Calculated properties

Within PET-OMAD-S (machine-learned potential), CuBe₃ (C2/m, monoclinic) is found to have a B0 of 129 GPa.

Within PET-OMAD-S (machine-learned potential), a neutral Si-on-Ge antisite (3-fold site) in SnSi2CGe2 (P3m1) (under -2% of biaxial strain in the (0001) plane (on the ordered crystal's own axes), 54-atom cell, from the pure elements) is found to have an E_f of -0.05 eV.

a (112̄0)-oriented Sn₂Pd₂TaSc surface (R3m, rhombohedral) (slab thickness = 6.7 Å) was studied in PBE, where its mean nearest-neighbour distance equals 2.676 Å, its vertical distance between the film's topmost and bottommost nuclei equals 4.879 Å and its smallest interatomic separation equals 2.592 Å.

The (11-20) surface of Hg4ZnSe5 (R3m) (4.4 Å film) was studied in revTPSS (remark: doubtful: it includes the strain energy of another functional's geometry), where its E_surf equals 0.10 J m-2.

In experiments on SiO2 (amorphous), the electron affinity is 0.9 eV (300 K, approximate). Within LDA, a (010)-oriented silicon dioxide surface (Cc, monoclinic) (slab thickness = 4.4 Å) is found to have an electron affinity of 3.11 eV.

Within PBE+D3(BJ), a sheet of Bi2InSbS2Te4 (Pm) (3 layers) is found to have a mean nearest-neighbour distance of 2.879 Å, a thickness excluding van der Waals radii of 26.18 Å and an average layer-to-layer distance of 9.663 Å.

Within TPSS, F incorporated on the O sublattice in zinc chromite (I4₁/amd, tetragonal) (1 out of 16) (remark: doubtful: it includes the strain energy of another functional's geometry) is found to have a substitution energy E_sub of 1.34 eV.

Within rev-vdW-DF2, a 2D sheet of nickel gallium sulfide (P3̄m1, trigonal) (1 monolayer) is found to have a vacuum work function of 4.54 eV.